Simulation summary

PBE0 predicts that B3 Be8 Li3 O16 Zn2 [Pc] has a band gap by PBE0 of 7.85 eV.